When monoclinic La₃O₁₀Re₂ (C2/m, monoclinic) is calculated with DFT-r2SCAN, the nearest-neighbour bond length d(Re–O) is 1.87 Å and the nearest-neighbour bond length d(La–O) is 2.39 Å. When monoclinic B₅Be₆CsNa₂O₁₅ (C2, monoclinic) is calculated with DFT-r2SCAN, the nearest-neighbour bond length d(B–O) is 1.36 Å, the nearest-neighbour bond length d(Be–O) is 1.53 Å, the nearest-neighbour bond length d(Na–O) is 2.36 Å and the nearest-neighbour bond length d(Cs–O) is 3.21 Å. When monoclinic CaO₆Ta₂ (C2/m, monoclinic) is calculated with DFT-r2SCAN, the nearest-neighbour bond length d(Ta–O) is 1.82 Å and the nearest-neighbour bond length d(Ca–O) is 2.35 Å. When tetragonal BrOYb (P4/nmm, tetragonal) is calculated with r²SCAN+rVV10, the nearest-neighbour bond length d(Yb–O) is 2.19 Å and the nearest-neighbour bond length d(Yb–Br) is 3.11 Å. When tetragonal B₂CPt₂Th (I4/mmm, tetragonal) is calculated with DFT-r2SCAN, the nearest-neighbour bond length d(B–C) is 1.49 Å, the nearest-neighbour bond length d(Pt–B) is 2.28 Å and the nearest-neighbour bond length d(Th–C) is 2.71 Å. We ran r²SCAN+U+rVV10 on monoclinic Br₆TlW (C2/c, monoclinic) and found that its nearest-neighbour bond length d(W–Br) is 2.46 Å and its nearest-neighbour bond length d(Tl–Br) is 3.32 Å. When orthorhombic F₃ORu (P2₁2₁2₁, orthorhombic) is calculated with DFT-r2SCAN, the nearest-neighbour bond length d(Ru–O) is 1.79 Å and the nearest-neighbour bond length d(Ru–F) is 1.83 Å. We ran DFT-r2SCAN on tetragonal Ba₃O₅Sc₂Se (P4/mmm, tetragonal) and found that its nearest-neighbour bond length d(Sc–O) is 1.98 Å, its nearest-neighbour bond length d(Ba–O) is 2.70 Å and its nearest-neighbour bond length d(Ba–Se) is 3.46 Å. We ran DFT-r2SCAN on hexagonal Ba₃O₂₆Si₄Ta₆ (P6̄2m, hexagonal) and found that its nearest-neighbour bond length d(Si–O) is 1.60 Å, its nearest-neighbour bond length d(Ta–O) is 1.93 Å and its nearest-neighbour bond length d(Ba–O) is 2.86 Å. When monoclinic Cu2SiS3 (Cc) is calculated with DFT-r2SCAN, the nearest-neighbour bond length d(Si–S) is 2.10 Å and the nearest-neighbour bond length d(Cu–S) is 2.27 Å. When orthorhombic NiO₄Se (Cmcm, orthorhombic) is calculated with r²SCAN+U, the nearest-neighbour bond length d(Se–O) is 1.63 Å and the nearest-neighbour bond length d(Ni–O) is 2.01 Å. When orthorhombic Gd₃O₇Sb (Cmcm, orthorhombic) is calculated with DFT-r2SCAN, the nearest-neighbour bond length d(Sb–O) is 1.97 Å and the nearest-neighbour bond length d(Gd–O) is 2.23 Å.